Calculated properties

La2Rh3Y2 [I213, #199] was studied in DFT (r2SCAN), where its ħω_p equals 2.4 eV, its rms electron speed at EF equals 0.31 ×10⁶ m/s, its ħω_ln equals 6.6 meV, its λ-weighted rms phonon frequency √⟨ω²⟩ equals 9.1 meV, its electron-phonon coupling constant λ times mean square phonon energy equals 52 meV² and its median phonon energy weighted by α²F(ω)/ω equals 6.2 meV. Within DFT (r2SCAN), BaIn4Pd2Sr [Amm2, #38] is found to have a ħω_p of 3.9 eV, an rms electron speed at EF of 0.63 ×10⁶ m/s, a density of states at the Fermi level for both spins of 0.38 per eV per atom, an electron–phonon coupling constant λ of 0.34, a transport electron-phonon coupling constant of 0.34 and a phonon energy at 50% of the integrated transport EPC strength λtr of 9.3 meV. SrCaGa2Si2 [P63/mmc] was studied in DFT (r2SCAN), where its ħω_p equals 3.1 eV, its rms electron speed at EF equals 0.45 ×10⁶ m/s, its ħω_ln equals 10 meV, its λ-weighted rms phonon frequency √⟨ω²⟩ equals 15 meV, its electron-phonon coupling constant λ times mean square phonon energy equals 240 meV² and its median phonon energy weighted by α²F(ω)/ω equals 8.4 meV. InRh4Sc3 [R-3m, #166] was studied in DFT (r2SCAN), where its plasma energy ħω_p along a equals 2.0 eV and its Drude plasma energy ħω_p in the c direction equals 2.2 eV. Within DFT (r2SCAN), C14 Laves phase Cd2Yb is found to have a ħω_p of 3.8 eV, an rms electron speed at EF of 0.46 ×10⁶ m/s, a ħω_ln of 8.8 meV, a λ-weighted rms phonon frequency √⟨ω²⟩ of 9.9 meV, an electron-phonon coupling constant λ times mean square phonon energy of 20 meV² and a median phonon energy weighted by α²F(ω)/ω of 8.6 meV. Within DFT (r2SCAN), tr3-CaSi2 is found to have a ħω_p of 2.1 eV, an rms electron speed at EF of 0.37 ×10⁶ m/s, a density of states at the Fermi level for both spins of 0.27 per eV per atom, an electron–phonon coupling constant λ of 0.14, a transport electron-phonon coupling constant of 0.21 and a phonon energy at 50% of the integrated transport EPC strength λtr of 28 meV. Within DFT (r2SCAN), beta1-AlCu3 is found to have a ħω_p of 9.3 eV, an rms electron speed at EF of 1.24 ×10⁶ m/s, a density of states at the Fermi level for both spins of 0.26 per eV per atom, an electron–phonon coupling constant λ of 0.30, a transport electron-phonon coupling constant of 0.34 and a phonon energy at 50% of the integrated transport EPC strength λtr of 12 meV. Within DFT (r2SCAN), Ga3Ge2RuScY2 [Amm2, #38] is found to have a plasma energy ħω_p along a of 2.4 eV, a Drude plasma frequency along b of 1.6 eV and a Drude plasma energy ħω_p in the c direction of 1.8 eV. TiAl3-type Pd3Ta was studied in PBEsol + spin-orbit coupling, where its ħω_p equals 4.4 eV, its rms electron speed at EF equals 0.57 ×10⁶ m/s, its density of states at the Fermi level for both spins equals 0.34 per eV per atom, its electron–phonon coupling constant λ equals 0.17, its transport electron-phonon coupling constant equals 0.18 and its phonon energy at 50% of the integrated transport EPC strength λtr equals 16 meV. NbPt2Ta [Cmmm, #65] was studied in DFT (r2SCAN), where its ħω_p equals 6.5 eV, its rms electron speed at EF equals 0.70 ×10⁶ m/s, its ħω_ln equals 16 meV, its λ-weighted rms phonon frequency √⟨ω²⟩ equals 18 meV, its electron-phonon coupling constant λ times mean square phonon energy equals 110 meV² and its median phonon energy weighted by α²F(ω)/ω equals 16 meV. Within DFT (r2SCAN), BiNiSe [P213, #198] is found to have a ħω_p of 2.7 eV, an rms electron speed at EF of 0.31 ×10⁶ m/s, a density of states at the Fermi level for both spins of 0.61 per eV per atom, an electron–phonon coupling constant λ of 0.30, a transport electron-phonon coupling constant of 0.31 and a phonon energy at 50% of the integrated transport EPC strength λtr of 15 meV. As3Sn4 [R-3m, #166] was studied in DFT (r2SCAN), where its plasma energy ħω_p along a equals 5.5 eV and its Drude plasma energy ħω_p in the c direction equals 3.8 eV. Within PBEsol + spin-orbit coupling, Ca2Pt3Zn [R-3m, #166] is found to have a ħω_p of 3.5 eV, an rms electron speed at EF of 0.52 ×10⁶ m/s, a density of states at the Fermi level for both spins of 0.31 per eV per atom, an electron–phonon coupling constant λ of 0.19, a transport electron-phonon coupling constant of 0.20 and a phonon energy at 50% of the integrated transport EPC strength λtr of 12 meV. Within DFT (r2SCAN), AlDy [Pbcm, #57] is found to have a ħω_p of 2.3 eV, an rms electron speed at EF of 0.30 ×10⁶ m/s, a density of states at the Fermi level for both spins of 0.52 per eV per atom, an electron–phonon coupling constant λ of 0.31, a transport electron-phonon coupling constant of 0.32 and a phonon energy at 50% of the integrated transport EPC strength λtr of 12 meV. Within PBEsol + spin-orbit coupling, Rh7Sn6Y4 [Im-3m, #229] is found to have a ħω_p of 2.8 eV, an rms electron speed at EF of 0.32 ×10⁶ m/s, a ħω_ln of 14 meV, a λ-weighted rms phonon frequency √⟨ω²⟩ of 16 meV, an electron-phonon coupling constant λ times mean square phonon energy of 83 meV² and a median phonon energy weighted by α²F(ω)/ω of 14 meV. Rh4Si2Y [Pnma, #62] was studied in DFT-PBEsol, where its ħω_p equals 2.2 eV, its rms electron speed at EF equals 0.26 ×10⁶ m/s, its density of states at the Fermi level for both spins equals 0.38 per eV per atom, its electron–phonon coupling constant λ equals 0.27, its transport electron-phonon coupling constant equals 0.26 and its phonon energy at 50% of the integrated transport EPC strength λtr equals 15 meV.